First-principles data

monoclinic Zn3CdHg2Se4Te2 (space group No. 8)
functional: GGA-PBEsol
highest zone-centre vibration of the computed cell: 201.4 cm⁻¹
energy of mixing from Cd2HgSe2Te and Zn2HgSe2Te in the P3m1 structure: 7.407 meV/atom

trigonal BaCa2SrNb2O9 (space group No. 164)
functional: GGA-PBEsol
highest zone-centre vibration of the computed cell: 863.0 cm⁻¹

tetragonal Ru2ZrGe (space group No. 123)
functional: PET-OMat-S (machine-learned potential)
highest zone-centre vibration of the computed cell: 259.1 cm⁻¹

InTe (space group Pnnm)
functional: PET-MAD-S 1.6 (machine-learned potential)
remark: doubtful: it relaxed to a cell whose proportions differ from the given one's by over 8%
highest zone-centre vibration of the computed cell: 198.8 cm⁻¹